DFT results

Li2SnSe3 (space group Cc)
functional: r2SCAN
net spin moment: 0.00 Bohr magnetons per atom

Sr2FeAl3O8 (space group P21), (110) surface
functional: r²SCAN+U
surface energy γ: 1.37 J m-2

Na2Y2B2TeO10 (space group P21/c), (010) surface
functional: r²SCAN+rVV10
ionization potential: 5.75 eV

olivine-type Mn2SiS4
functional: HSE06
αV/3 (300 K, full QHA, HSE06): 12.5 10⁻⁶/K
fraction of the positive contribution to thermal expansion canceled by modes with negative Grüneisen parameters at room temperature (HSE06): 0.00 %

Ca3La2Sb3O14 (space group C2/m)
functional: r2SCAN
formation energy per atom: -2.60 eV/atom

BiCu3S3 (space group P212121)
functional: r²SCAN+rVV10
modulus of elasticity in shear: 18 GPa
Young's modulus: 47 GPa

MnPd6Zn5 (131) surface (space group Cmmm)
functional: r2SCAN
surface energy γ: 1.59 J m-2

Dy2(CN2)3 (space group C2/m)
functional: r²SCAN+rVV10
maximum M2 (longitudinal acoustic mode): 6.82 10⁻¹⁵ s³/kg
largest Brillouin scattering figure of merit n⁷p²/ρv: 463 10⁻⁹ m² s/kg
pressure derivative of the average refractive index (dn/dP): 5.32 10⁻³ per GPa
highest photoelastic stress coefficient: 13.9 per TPa

Pr3Si2S8I (space group C2/c)
functional: r²SCAN+rVV10
incompressibility: 57 GPa

Y2TeSe2 (space group Immm), temperature: 300
functional: PBEsol
κL along the c axis at room temperature from the phonon BTE with PBEsol: 1.74 W/(m K)

AgAlTe2 (space group I-42d)
functional: r²SCAN+rVV10, quasi-harmonic to first order
direction-averaged linear expansion coefficient αL(300 K) computed with the r2SCAN functional: 6.7 10⁻⁶/K
mean linear CTE (300–1000 K, r2SCAN): 7.2 10⁻⁶/K
average Grüneisen parameter at room temperature (r2SCAN): 0.77
isochoric temperature derivative of pressure at room temperature from r2SCAN: 1.00 MPa/K

GdCo4B (space group P6/mmm)
functional: r2SCAN
mass per unit volume: 8.99 g cm⁻³
E_compound − E_competing phases: 44 meV atom⁻¹
energy of cohesion: 5.05 eV/atom
density of states at the Fermi level: 0.57 per eV per atom

cubic spinel CdIn2O4
functional: r2SCAN
aa component of the lattice thermal conductivity tensor at room temperature (BTE with r2SCAN force constants): 16.59 W/(m K)
b-axis lattice thermal conductivity at room temperature from the Boltzmann transport equation with r2SCAN: 16.59 W/(m K)
lattice contribution to the c-axis thermal conductivity at room temperature from Boltzmann transport theory at the r2SCAN level: 16.59 W/(m K)
thermal-conductivity-weighted median phonon mean free path at room temperature from r2SCAN BTE calculations: 168.3 nm
directionally averaged lattice thermal conductivity κl at room temperature for a monoisotopic composition (Peierls–Boltzmann equation, r2SCAN): 16.72 W/(m K)
four-phonon scattering fraction for heat-carrying modes at room temperature from the Boltzmann transport equation with r2SCAN: 4.6 %

Li4Ni3Ti5O16 (space group Cm)
functional: r²SCAN+U, for one domain at 0 K
magnitude of the longitudinal piezoelectric coefficient d33 along c: 4.8 pC/N

Sn3Se4 (space group R-3m)
functional: HSE06+D3
Γ_4ph/Γ_total of heat-carrying modes (300 K, BTE, HSE06): 7.2 %
phonon mean free path at which the normalized cumulative κL reaches 0.5 (BTE with HSE06, T = 300 K): 12.6 nm

EuGd2Te4 (space group P2/m)
functional: r2SCAN
remark: the magnetic order is undecided
max. atomic moment: 7.04 μ_B
magnetisation μ0M: 0.95 T
energy advantage of parallel spin alignment over the best alternative arrangement: 0.0 meV per magnetic atom

ilmenite NaSbO3
functional: HSE06
computed min. direct gap: 4.58 eV
computed fundamental gap including spin–orbit effects: 4.42 eV
experiment: band gap = 3.6 eV (ilmenite)

Mo3Al4Si2 (space group C2), (001) surface
functional: r2SCAN
surface energy γ: 1.98 J m-2

Ga2GeS (space group I-42d)
functional: Boltzmann equation in r²SCAN
off-diagonal share of the lattice thermal conductivity at room temperature from r2SCAN Boltzmann transport: 2.13 %
ratio of κL in the most conductive direction to that in the least conductive at room temperature (Boltzmann transport, r²SCAN): 1.01
lattice thermal conductivity along the least conductive direction at room temperature (BTE, r2SCAN): 9.34 W/(m K)
r2SCAN Boltzmann-equation mean phonon linewidth relative to frequency at room temperature: 1.60 %
mean phonon thermal conductivity at room temperature calculated with the r2SCAN functional: 9.36 W/(m K)

Ga2Si2O7 (space group P21/c)
functional: r2SCAN
lattice thermal conductivity along the most conductive direction at room temperature (BTE, r2SCAN): 11.54 W/(m K)

Ag2CdGeS4 (space group Pmn21), temperature: 300
functional: HSE06
κL along the highest-κL direction (BTE, HSE06, 300 K): 1.29 W/(m K)
average lattice thermal conductivity without isotope scattering at room temperature from the Boltzmann transport equation using HSE06: 1.17 W/(m K)
Γ_4ph/Γ_total of heat-carrying modes (300 K, BTE, HSE06): 24.0 %
phonon mean free path at which the normalized cumulative κL reaches 0.5 (BTE with HSE06, T = 300 K): 66.4 nm
κL along a at room temperature (HSE06, BTE): 1.29 W/(m K)
phononic thermal conductivity κph parallel to the crystallographic b axis at room temperature from the BTE at the HSE06 level: 0.99 W/(m K)

Cs2HfTe3 (31-1) surface (space group C2/c)
functional: r2SCAN
surface energy γ: 0.18 J m-2

Y4GeTe3 (space group R-3m)
functional: r2SCAN
majority-minus-minority spin polarisation of the current: 0.00 %
lowest plasma frequency ωp along any direction: 2.64 eV
free-carrier plasma frequency along the direction where it is highest: 3.55 eV
ρ × λ: 27.8 10⁻¹⁶ Ω m²
resistivity times electron mean free path along the axis where the product is smallest: 24.1 10⁻¹⁶ Ω m²
resistivity scaling figure of merit ρ0 × λ (worst axis): 40.3 10⁻¹⁶ Ω m²

La2ZnFeO6 (space group R-3), gap: own, wavelength: 248, period: 100, width: 30, height: 150
functional: r²SCAN with the gap of VASP's r²SCAN, with independent particles
film n at 248 nm: 2.08
imaginary part of the film's refractive index at 248 nm: 0.68